Simulation summary

## ThSr4B10C10 (0 0 1) surface (P4/m)
r²SCAN results
remark: on the Sr4Th side of (001), next to Th
ΔE‡_diss from CH4(g) (r²SCAN): 0.56 eV
dissociation barrier of adsorbed CH4 (r2SCAN): 0.65 eV
transition-state energy ETS for dissociative adsorption of CH4 (r²SCAN): 0.56 eV
E_ads(dissociated CH4, adjacent fragments, r2SCAN): -1.16 eV

## Ba3GeO (Pnma), (100) surface
r²SCAN results
remark: on (100), C next to Ba, H to Ba and O
ΔE‡_diss from CH4(g) (r²SCAN): 0.67 eV
dissociation barrier of adsorbed CH4 (r2SCAN): 0.77 eV
transition-state energy ETS for dissociative adsorption of CH4 (r²SCAN): 0.67 eV